Simulation summary

Compound & Space group & Case & Functional & Remark & Result \\
\hline
0.5 ML O(3-fold hollow)/W(110)-(2×1) & - & surface W atom (bonded to H, O and 10 W; 1.2 Å below the adsorbate-free surface's top heavy atom) beside the adsorbed product of the step SiH3(NiPr2) → SiH3* + NiPr2*, adsorbate coverage of 0.88 per nm² & RPBE ΔSCF on r²SCAN+rVV10 geometries & its lab check passed, but had no case like this; the product may have lower forms & W 4f7/2 core-level binding energy (CLBE, Fermi-level reference, aligned to one measured peak) 31.42 eV; W 4f7/2 core-level shift with respect to the substrate line 0.03 eV \\
Ti5Si3 & P63/mcm & He trapped at a vacancy of Si, He next to 2 Ti & r²SCAN & - & lowest of the three local vibrational mode energies of He (host atoms fixed) 26 meV; ħω_2 of He in the frozen host (ω$_1$ ≤ ω$_2$ ≤ ω$_3$) 65 meV; highest vibrational mode energy ħω of He (host atoms fixed) 66 meV \\
In-Ga-Zn oxide (amorphous, 1:3:2 metal atomic ratio) & - & O atom (bonded to 1 In, 2 Ga and 1 Zn; to 2 Ga and 1 Zn without the defect; 2.68 Å from the defect) at an O vacancy holding two H (charge +2; as one H on metal and a hydroxyl; the missing O was bonded to 2 Ga and 2 Zn; nearest metals Zn at 1.5 Å, Ga at 1.9 Å, Zn at 2.2 Å, Ga at 2.3 Å and Ga at 3.3 Å) & HSE06 on r²SCAN geometries & such values missed their lab check; a learned potential made the glass; the sign means little, as η is near 1 & nuclear quadrupole coupling constant C_Q of ¹⁷O 3.42 MHz \\
a-InGaO (In:Ga = 1:2) & - & 13 non-hydroxyl O atoms (those within 4 Å of the defect) at interstitial H (charge -1; as a hydroxyl; nearest metals Ga at 2.5 Å, Ga at 2.5 Å, Ga at 2.5 Å, Ga at 2.6 Å and In at 2.8 Å) & r²SCAN & not checked against measurements; a learned potential made the glass; metals trap two of the electrons, and in HSE06 such forms are almost never as stable as charge +1; includes a lasting rearrangement of the glass; without the cell's charged background, about 0.2 eV higher per unit of positive charge & average initial-state O 1s core-level binding energy shift relative to the same atoms in the defect-free structure 0.03 eV \\
Si-O bond-breaking step in the wet etch of Si(OH)$_3$-OGa(OH)$_2$(H$_2$O) (cluster model of Ga silicate) by aqueous F⁻ & - & with 3 extra explicit water molecules and 1 M etchant, via an associative route other than the lowest route identified & PBE0-D3(BJ)/SMD//B3LYP-D4 & this method missed its lab check; the metal has fewer neighbors than in many solids, so may react far more easily than its film; the metal may hold too few waters; forms with a further bridge, which can be much lower, were left out & ΔG‡ at 25 °C (maximum rise in G from the reactants or any prior minimum) 66.8 kJ/mol \\
a single Mg adatom at a B step (with a triangular microfacet) of Mg(0001) & - & - & transition-state theory on r²SCAN+rVV10 & this method missed its lab check on barriers & per-path rate constant for interlayer hopping down the step at 25 °C 1.3e+10 s⁻¹; per-path rate constant for interlayer hopping down the step at 100 °C 3.5e+10 s⁻¹ \\
tetragonal SrTiO$_3$(001) (SrO termination), clean at the outset, carrying 5.0 adsorbed HBr per nm² & - & simulation cell with a 1.21 nm² cross-section parallel to the surface & r²SCAN+rVV10 & a rebuilt layer, which a real surface needn't reach; from a provisional projection & initial-state average ICOHP of the back bonds to O left unbroken, for surface Sr that gains 1 added Br neighbours -0.63 eV; average Sr-O back-bond ICOHP after surface modification (unbroken bonds, surface Sr with 1 added Br) -0.61 eV \\
lateral As diffusion within the coincidence-lattice interface of Rh(111) on Ti-terminated TiN(111) & - & coincidence-site match of 16:13 surface cells, θ = 13.9°, TiN strain -0.4%, -0.4% & RPBE & the same calculation in r2SCAN missed its lab check; an idealized interface & E$_{segr}$ vs the solute in its ground-state site in bulk Rh (<0 = bound) -0.21 eV \\